Computed values

Task: estimate the HISS result for V_Mg (q = 0) in orthorhombic MgAg₂TeSe₄ (Imma) (32-atom cell).
Answer: mean density of states in a window of roughly ±0.4 eV centred on E_F 0.117 states/eV per atom

Q: What does r2SCAN give for hexagonal TaCrGaC (P-6m2)?
A: The mean density of states in a window of roughly ±0.4 eV centred on E_F is 0.410 states/eV per atom, the spin polarisation in the vicinity of the Fermi level is 27.42 % and the highest spin magnetic moment among all atomic sites is 1.914 μ_B.

Task: estimate the r2SCAN result for Hf_Ti (q = 0) (site 1 of 3) in monoclinic Ti₅Hf₂C₂N₅ (C2/m) (42-atom cell).
Answer: mean density of states in a window of roughly ±0.4 eV centred on E_F 0.319 states/eV per atom

Task: estimate the HSE03 result for O substituting for N in CaRuBN (P4/nmm) (1 in 8).
Answer: mean density of states in a window of roughly ±0.4 eV centred on E_F 0.393 states/eV per atom